Simulation summary

With DFT-r2SCAN, we obtain for Ni diffusion along the Σ7 (321)[-111] symmetric tilt grain boundary in bcc W (remark: this method missed its lab check) a migration barrier of the Ni interstitial or interstitialcy (along [-111]) of 0.46 eV and a migration barrier of the Ni interstitial or interstitialcy (along [1-45]) of 3.94 eV.
With DFT-r2SCAN, we obtain for Ni diffusion along the Σ5 (001) twist grain boundary in fcc Cu (remark: this method missed its lab check; may depend on the cell's width) a migration barrier of the Ni interstitial or interstitialcy (along [310]) of 0.31 eV and a migration barrier of the Ni interstitial or interstitialcy (along [-130]) of 0.31 eV.
With DFT-r2SCAN, we obtain for Ni diffusion along the Σ5 (210)[001] symmetric tilt grain boundary in fcc Ag (remark: this method missed its lab check; may depend on the cell's width) a migration barrier of the Ni interstitial or interstitialcy (along [001]) of 0.74 eV and a migration barrier of the Ni interstitial or interstitialcy (along [1-20]) of 0.81 eV.